Calculated properties

formula, case, functional, remark, result
"ZrO2:Sr (Pca2₁, 6.25% cation-site substitution, 3.12% of O sites vacant for charge balance)", "biaxially strained (0%) (001) film, one Zr30Sr2O62 special quasi-random supercell, monodomain state, direction 1 the long axis and direction 3 the polar axis, with P measured from fluorite", r²SCAN+rVV10, not checked against measurements, piezoelectric constant e33 -1.59 C/m²; piezoelectric constant e31 -1.23 C/m²; piezoelectric constant e32 -2.11 C/m²; piezoelectric constant e15 -0.30 C/m²; piezoelectric constant e24 0.57 C/m²
"wz-AlN:Zn,Mo with 12.5% Zn and 4.17% Mo as percentages of all cation sites", "zero external stress, random alloy modelled by one Al40Zn6Mo2N48 SQS, no domain walls", r²SCAN+rVV10, "not checked against measurements; the gap is narrow, which makes responses unsure", "piezoelectric constant e33 1.58 C/m²; piezoelectric constant e31 -0.57 C/m²; piezoelectric constant e15 -0.28 C/m²; piezoelectric constant e31,f of a clamped film -1.10 C/m²"
"Al0.67Sc0.33N (wurtzite), La content 16.7% of cation sites", "(0001)-oriented film at +3% biaxial strain, single Al24Sc16La8N48 special quasirandom structure, monodomain", DFT (r2SCAN), not checked against measurements, "piezoelectric constant e33 2.55 C/m²; piezoelectric constant e31 -0.55 C/m²; piezoelectric constant e15 -0.26 C/m²; piezoelectric constant e31,f of a clamped film -2.17 C/m²"
"wz-AlN:Zn,Ti with 12.5% Zn and 12.5% Ti as percentages of all cation sites", "zero external stress, random alloy modelled by one Al36Zn6Ti6N48 SQS, no domain walls", DFT-PBEsol, not checked against measurements, "piezoelectric constant e33 1.84 C/m²; piezoelectric constant e31 -0.64 C/m²; piezoelectric constant e15 -0.28 C/m²; piezoelectric constant e31,f of a clamped film -1.43 C/m²"
"ZnO (wurtzite), Ca content 4.17% of cation sites", "zero external stress, random alloy modelled by one Zn46Ca2O48 SQS, no domain walls", DFT-PBEsol, not checked against measurements, "piezoelectric constant e33 1.29 C/m²; piezoelectric constant e31 -0.63 C/m²; piezoelectric constant e15 -0.48 C/m²; piezoelectric constant e31,f of a clamped film -1.33 C/m²"
polar o-phase (Pca21) Hf0.5Zr0.5O2 containing uncompensated O vacancies at a site concentration of 1.56%, "biaxially strained (-2%) (111) film, one Hf16Zr16O63 special quasi-random supercell, monodomain state, direction 1 the long axis and direction 3 the polar axis, with P measured from fluorite", r²SCAN+rVV10, not checked against measurements, piezoelectric constant e33 -2.18 C/m²; piezoelectric constant e31 -1.23 C/m²; piezoelectric constant e32 -1.76 C/m²; piezoelectric constant e15 -0.16 C/m²; piezoelectric constant e24 0.71 C/m²
"ZrO2:La (Pca2₁, 12.5% cation-site substitution, 3.12% of O sites vacant for charge balance)", "stress-free, one Zr28La4O62 SQS, monodomain, 1 = long axis, 3 = polarization direction with fluorite as the nonpolar reference", DFT (LDA), not checked against measurements; the polar phase is strongly distorted; functionals disagree widely, piezoelectric constant e33 -0.19 C/m²
polar Pca2₁ HfO2 with cation-site fractions of 6.25% Al and 6.25% Nb, "biaxially strained (0%) (001) film, one Hf28Al2Nb2O64 special quasi-random supercell, monodomain state, direction 1 the long axis and direction 3 the polar axis, with P measured from fluorite", r²SCAN+rVV10, not checked against measurements, piezoelectric constant e33 -1.52 C/m²; piezoelectric constant e31 -2.37 C/m²; piezoelectric constant e32 -1.71 C/m²; piezoelectric constant e15 -0.41 C/m²; piezoelectric constant e24 0.65 C/m²
"wz-GaN:Zn,Ge with 8.33% Zn and 8.33% Ge as percentages of all cation sites", "zero external stress, random alloy modelled by one Ga40Zn4Ge4N48 SQS, no domain walls", DFT-PBEsol, not checked against measurements, "piezoelectric constant e33 0.72 C/m²; piezoelectric constant e31 -0.43 C/m²; piezoelectric constant e15 -0.28 C/m²; piezoelectric constant e31,f of a clamped film -0.61 C/m²"
HfO2 in the polar orthorhombic Pca2_1 phase, "stress-free, single domain, axis 1 the long one and 3 along the polarization as counted from fluorite", DFT (LDA), not checked against measurements, piezoelectric constant e33 -1.47 C/m²; piezoelectric constant e31 -1.27 C/m²; piezoelectric constant e32 -1.36 C/m²; piezoelectric constant e15 -0.16 C/m²; piezoelectric constant e24 0.71 C/m²
"wz-AlN:Ca,Zr with 16.7% Ca and 16.7% Zr as percentages of all cation sites", "(0001)-oriented film at -3% biaxial strain, single Al32Ca8Zr8N48 special quasirandom structure, monodomain", DFT (r2SCAN), not checked against measurements, "piezoelectric constant e33 1.01 C/m²; piezoelectric constant e31 -0.89 C/m²; piezoelectric constant e15 -0.60 C/m²; piezoelectric constant e31,f of a clamped film -1.33 C/m²"
cation-deficient wurtzite Al0.75Sc0.25N with 2.08% of cation sites vacant to compensate Hf on 6.25% of cation sites, "(0001)-oriented film at -3% biaxial strain, single Al32Sc12Hf3N48 special quasirandom structure, monodomain", r²SCAN+rVV10, not checked against measurements, "piezoelectric constant e33 1.87 C/m²; piezoelectric constant e31 -0.78 C/m²; piezoelectric constant e15 -0.46 C/m²; piezoelectric constant e31,f of a clamped film -1.71 C/m²"
"AlN (wurtzite), In content 16.7% of cation sites", "(0001)-oriented film at +1% biaxial strain, single Al40In8N48 special quasirandom structure, monodomain", DFT-PBEsol, not checked against measurements, "piezoelectric constant e33 1.58 C/m²; piezoelectric constant e31 -0.56 C/m²; piezoelectric constant e15 -0.31 C/m²; piezoelectric constant e31,f of a clamped film -1.07 C/m²"
polar orthorhombic (Pca21) HfO2 with Ti on 6.25% of the cation sites, "(111) film at -2% biaxial strain, one quasi-random Hf30Ti2O64 cell, single domain, axis 1 the long one and 3 along the polarization as counted from fluorite", DFT (LDA), not checked against measurements, piezoelectric constant e33 -1.87 C/m²; piezoelectric constant e31 -1.11 C/m²; piezoelectric constant e32 -1.55 C/m²; piezoelectric constant e15 -0.14 C/m²; piezoelectric constant e24 0.80 C/m²
polar Pca2₁ HfO2 with cation-site fractions of 6.25% La and 6.25% Ta, "stress-free, one Hf28La2Ta2O64 SQS, monodomain, 1 = long axis, 3 = polarization direction with fluorite as the nonpolar reference", r²SCAN+rVV10, not checked against measurements, piezoelectric constant e33 -1.59 C/m²; piezoelectric constant e31 -1.82 C/m²; piezoelectric constant e32 -1.46 C/m²; piezoelectric constant e15 -0.26 C/m²; piezoelectric constant e24 0.67 C/m²
"wz-GaN:Be,Ti with 4.17% Be and 4.17% Ti as percentages of all cation sites", "zero external stress, random alloy modelled by one Ga44Be2Ti2N48 SQS, no domain walls", DFT (LDA), not checked against measurements, "piezoelectric constant e33 0.80 C/m²; piezoelectric constant e31 -0.42 C/m²; piezoelectric constant e15 -0.28 C/m²; piezoelectric constant e31,f of a clamped film -0.63 C/m²"
"wz-AlN:In,Gd with 12.5% In and 12.5% Gd as percentages of all cation sites", "zero external stress, random alloy modelled by one Al36In6Gd6N48 SQS, no domain walls", DFT (r2SCAN), not checked against measurements, "piezoelectric constant e33 1.53 C/m²; piezoelectric constant e31 -0.63 C/m²; piezoelectric constant e15 -0.39 C/m²; piezoelectric constant e31,f of a clamped film -1.21 C/m²"
wurtzite Al0.67Sc0.33N with Ga on 8.33% of the cation sites, "(0001) film at 0% biaxial strain, one quasi-random Al28Sc16Ga4N48 cell, single domain", DFT (r2SCAN), not checked against measurements, "piezoelectric constant e33 2.35 C/m²; piezoelectric constant e31 -0.70 C/m²; piezoelectric constant e15 -0.24 C/m²; piezoelectric constant e31,f of a clamped film -2.12 C/m²"
"HfO2:Ca (Pca2₁, 3.12% cation-site substitution, 1.56% of O sites vacant for charge balance)", "biaxially strained (+2%) (111) film, one Hf31CaO63 special quasi-random supercell, monodomain state, direction 1 the long axis and direction 3 the polar axis, with P measured from fluorite", DFT (r2SCAN), not checked against measurements, piezoelectric constant e33 -1.31 C/m²; piezoelectric constant e31 -2.70 C/m²; piezoelectric constant e32 -1.70 C/m²; piezoelectric constant e15 -0.49 C/m²; piezoelectric constant e24 0.53 C/m²
polar Pca2₁ ZrO2 with cation-site fractions of 6.25% In and 6.25% Nb, "stress-free, one Zr28In2Nb2O64 SQS, monodomain, 1 = long axis, 3 = polarization direction with fluorite as the nonpolar reference", DFT-PBEsol, not checked against measurements, piezoelectric constant e33 -1.61 C/m²; piezoelectric constant e31 -1.99 C/m²; piezoelectric constant e32 -1.83 C/m²; piezoelectric constant e15 -0.29 C/m²; piezoelectric constant e24 0.80 C/m²
"Y–Ce co-doped polar o-phase Hf0.5Zr0.5O2 (Pca2_1) with Y on 12.5% and Ce on 6.25% of cation sites, compensated by vacancies on 3.12% of O sites", "stress-free, one Hf13Zr13Y4Ce2O62 SQS, monodomain, 1 = long axis, 3 = polarization direction with fluorite as the nonpolar reference", DFT (r2SCAN), not checked against measurements; the polar phase is strongly distorted; a more distorted form of the stress-free polar phase is lower; functionals disagree widely, piezoelectric constant e33 -0.36 C/m²
"ZrO2:Be (Pca2₁, 3.12% cation-site substitution, 1.56% of O sites vacant for charge balance)", "biaxially strained (+2%) (001) film, one Zr31BeO63 special quasi-random supercell, monodomain state, direction 1 the long axis and direction 3 the polar axis, with P measured from fluorite", DFT (LDA), not checked against measurements, piezoelectric constant e33 -2.74 C/m²; piezoelectric constant e31 -2.04 C/m²; piezoelectric constant e32 -2.05 C/m²; piezoelectric constant e15 -0.10 C/m²; piezoelectric constant e24 0.61 C/m²
hexagonal wurtzite AlN having Zn on 18.8% of its cation sites and compensating vacancies on 6.25% of its N sites, "zero external stress, random alloy modelled by one Al39Zn9N45 SQS, no domain walls", hybrid DFT (HSE06), not checked against measurements, "piezoelectric constant e33 1.37 C/m²; piezoelectric constant e31 -0.49 C/m²; piezoelectric constant e15 -0.29 C/m²; piezoelectric constant e31,f of a clamped film -0.94 C/m²"
cation-deficient wurtzite Al0.75Sc0.25N with 4.17% of cation sites vacant to compensate Ge on 12.5% of cation sites, "zero external stress, random alloy modelled by one Al28Sc12Ge6N48 SQS, no domain walls", DFT-PBEsol, not checked against measurements, "piezoelectric constant e33 2.31 C/m²; piezoelectric constant e31 -0.47 C/m²; piezoelectric constant e15 -0.28 C/m²; piezoelectric constant e31,f of a clamped film -1.61 C/m²"
polar Pca2₁ phase of HfO2 with 6.25 cat.% Nb and N on 3.12% of anion sites, "stress-free, one Hf30Nb2O62N2 SQS, monodomain, 1 = long axis, 3 = polarization direction with fluorite as the nonpolar reference", DFT-PBEsol, not checked against measurements, piezoelectric constant e33 -1.32 C/m²; piezoelectric constant e31 -1.84 C/m²; piezoelectric constant e32 -1.59 C/m²; piezoelectric constant e15 -0.32 C/m²; piezoelectric constant e24 0.77 C/m²
"Al0.67Sc0.33N (wurtzite), Ga content 50% of cation sites", "zero external stress, random alloy modelled by one Ga24Sc16Al8N48 SQS, no domain walls", DFT (r2SCAN), not checked against measurements, "piezoelectric constant e33 1.78 C/m²; piezoelectric constant e31 -0.56 C/m²; piezoelectric constant e15 -0.24 C/m²; piezoelectric constant e31,f of a clamped film -1.50 C/m²"
wurtzite GaN with Zn on 25% of the cation sites and Nb on 12.5% of the cation sites, "stress-free, one quasi-random Ga30Zn12Nb6N48 cell, single domain", DFT (r2SCAN), not checked against measurements, "piezoelectric constant e33 0.98 C/m²; piezoelectric constant e31 -0.35 C/m²; piezoelectric constant e15 -0.19 C/m²; piezoelectric constant e31,f of a clamped film -0.69 C/m²"
polar orthorhombic (Pca21) ZrO2 with Ce on 12.5% of the cation sites, "(001) film at 0% biaxial strain, one quasi-random Zr28Ce4O64 cell, single domain, axis 1 the long one and 3 along the polarization as counted from fluorite", r²SCAN+rVV10, not checked against measurements, piezoelectric constant e33 -1.82 C/m²; piezoelectric constant e31 -1.48 C/m²; piezoelectric constant e32 -1.81 C/m²; piezoelectric constant e15 -0.17 C/m²; piezoelectric constant e24 0.73 C/m²
"Ce-substituted Pca2₁ HfO2, 6.25% of cation sites", "biaxially strained (+3%) (111) film, one Hf30Ce2O64 special quasi-random supercell, monodomain state, direction 1 the long axis and direction 3 the polar axis, with P measured from fluorite", DFT (LDA), not checked against measurements; functionals disagree widely, piezoelectric constant e33 -1.58 C/m²
"GaN (wurtzite), La content 33.3% of cation sites", "zero external stress, random alloy modelled by one Ga32La16N48 SQS, no domain walls", r²SCAN+rVV10, not checked against measurements, "piezoelectric constant e33 1.05 C/m²; piezoelectric constant e31 -1.02 C/m²; piezoelectric constant e15 -0.76 C/m²; piezoelectric constant e31,f of a clamped film -1.52 C/m²"
"ZrO2:Ga (Pca2₁, 6.25% cation-site substitution, 1.56% of O sites vacant for charge balance)", "biaxially strained (+2%) (111) film, one Zr30Ga2O63 special quasi-random supercell, monodomain state, direction 1 the long axis and direction 3 the polar axis, with P measured from fluorite", r²SCAN+rVV10, not checked against measurements, piezoelectric constant e33 -1.38 C/m²; piezoelectric constant e31 -2.24 C/m²; piezoelectric constant e32 -2.50 C/m²; piezoelectric constant e15 -0.28 C/m²; piezoelectric constant e24 1.05 C/m²
polar Pca2₁ HfO2 with cation-site fractions of 6.25% Al and 6.25% Ta, "stress-free, one Hf28Al2Ta2O64 SQS, monodomain, 1 = long axis, 3 = polarization direction with fluorite as the nonpolar reference", hybrid DFT (HSE06), not checked against measurements, piezoelectric constant e33 -1.66 C/m²; piezoelectric constant e31 -3.00 C/m²; piezoelectric constant e32 -1.70 C/m²; piezoelectric constant e15 -0.58 C/m²; piezoelectric constant e24 0.57 C/m²